Simulation summary

| formula | space group | functional | remark | energy relative to the composition-weighted average of Sn5HgSe6 and Pb5HgSe6 in their C2/m forms [meV/atom] |
|---|---|---|---|---|
| monoclinic Sn2Pb3HgSe6 (tin lead mercury selenide) | C2/m, no. 12 | PET-MAD-S 1.6 (machine-learned potential) | doubtful: the cell and its end members may not have kept one structure | 3.144 |